Cs2KNaTe2 (Ibam, #72); r2SCAN+rVV10; hole effective mass along the c axis 1.4 mₑ; hole effective mass along a 3.3 mₑ; b-axis hole effective mass 6.0 mₑ
Al2O3 (R3m); r²SCAN; hole effective mass mh* in the (001) plane 1.7 mₑ; hole effective mass along the c axis 0.46 mₑ
C15H10F3NO2 (P21, #4); r2SCAN+rVV10; effective mass of holes at 2° to the c-axis 1.6 mₑ; b-axis hole effective mass 2.0 mₑ
Rb2AuH (Cmcm); r2SCAN+rVV10; hole effective mass along a 0.42 mₑ; hole effective mass along the c axis 0.82 mₑ; b-axis hole effective mass 10 mₑ
potassium tetrafluoropalladate(II) (K2PdF4) (C2/m, #12); r²SCAN; hole effective mass along the c axis 25 mₑ; b-axis hole effective mass 35 mₑ
C12H13NO8 (P-1, #2); r2SCAN+rVV10; effective hole mass along a direction 6 degrees from the crystallographic b axis 41 mₑ
tantala (Ta2O5) (Pmma, #51); r²SCAN; b-axis hole effective mass 1.1 mₑ; hole effective mass along a 2.6 mₑ; hole effective mass along the c axis 3.3 mₑ
SnAs2O4 (P21/c, #14); r²SCAN; b-axis hole effective mass 0.59 mₑ; hole effective mass along the c axis 1.1 mₑ
C5H5O4Cl (P-1, #2); r2SCAN+rVV10; hole effective mass at 19° from the a axis 4.0 mₑ; hole mass 25° off [01−1] 8.2 mₑ; hole mass 23° off [011] 21 mₑ
Na2CuSbS3 (P21/c, #14); r²SCAN; hole effective mass along a 0.54 mₑ; b-axis hole effective mass 3.8 mₑ; hole effective mass perpendicular to the ab plane 12 mₑ
YScSi2O7 (C2); r²SCAN; hole mass 5° off [10−1] 1.7 mₑ; effective hole mass at right angles to that direction 4.2 mₑ
K2TeS3 (P21/c); r2SCAN+rVV10; b-axis hole effective mass 8.9 mₑ; mh* (2° from a*) 16 mₑ; effective mass of holes at 2° to the c-axis 27 mₑ
Ba3Ir2O9 (R-3c, #167); r²SCAN; hole effective mass mh* in the (001) plane 16 mₑ; hole effective mass along the c axis 1.8 mₑ
RbSrInO3 (Cmcm, #63); r²SCAN; hole effective mass along the c axis 1.1 mₑ; hole effective mass along a 10 mₑ; b-axis hole effective mass 11 mₑ
KPtPaSe3 (Cmcm, #63); r2SCAN+rVV10; hole effective mass along a 0.57 mₑ; hole effective mass along the c axis 3.1 mₑ
magnesium indium telluride (MgIn2Te4) (I-42m, #121); r2SCAN+rVV10; hole effective mass mh* in the (001) plane 0.51 mₑ; hole effective mass along the c axis 0.69 mₑ